With rev-vdW-DF2, we obtain for Ti2PtSiGe (Pmc21) (remark: doubtful: it includes the strain energy of another functional's geometry) a ΔH_mix relative to Ti₂PtSi₂ (P4/mbm) and Ti₂PtGe₂ (P4/mbm) of 0.858 meV atom⁻¹.